DFT results

We ran DFT (LDA) on LiHgSBr (P3m1) and found that its bulk modulus B is 41 GPa. We ran DFT (PBEsol) on wurtzite-stannite Ag₂ZnSiS₄ (-1% isotropic strain within the (001) plane) and found that its lowest ω_opt(Γ) (< 0 if imaginary) is 36.04 cm⁻¹, its mean high-frequency relative permittivity is 6.865 and its mean long-wavelength refractive index is 2.620. When orthorhombic CuSn₄ (No. 68) (uniaxially strained by -2% along [010]) is calculated with DFT (PBEsol), the V/N is 23.2 Å3/atom. When hexagonal Cu₃C (No. 182) is calculated with DFT (PBEsol), the bulk modulus B is 151 GPa. When tetragonal LuHf₂NbO₈ (No. 82) is calculated with DFT (PBEsol) (remark: doubtful), the harmonic average of the effective mass of holes over crystal directions is 1.923 m0. When NaK2TlBr4 (Cmmm) is calculated with DFT (LDA), the harmonic average of the effective mass of holes over crystal directions is 1.766 m0 and the ΔE_mix vs. Cmmm NaTl₃Br₄ and Cmmm NaK₃Br₄ is -5.515 meV/atom. We ran DFT (r2SCAN) on VRu2 (Immm) and found that its density of states N(E) averaged over approximately EF ± 0.2 eV is 1.292 states/eV per atom and its Fermi-surface average of vF is 3.426 10⁵ m/s. When tetragonal Cs₂TeCl₄I₂ (No. 87) is calculated with DFT (r2SCAN), the effective mass of electrons is 0.43 m0. When hexagonal Pd₂Ge (No. 189) (-1% isotropic strain within the (0001) plane) is calculated with DFT (r2SCAN), the lowest ω_opt(Γ) (< 0 if imaginary) is 55.93 cm⁻¹. We ran DFT (r2SCAN) on orthorhombic Nb₂Mo₂CN₂ (No. 44) and found that its V/N is 11.5 Å3/atom. We ran SCAN on tetragonal Na₂InGaS₄ (No. 82) (remark: doubtful: it includes the strain energy of another functional's geometry) and found that its formation energy from the elements is -1.11 eV atom⁻¹. When SnSi2 (I41/amd) (on the lattice of GeSi2) is calculated with SCAN, the density of states N(E) averaged over approximately EF ± 0.2 eV is 0.020 states/eV per atom.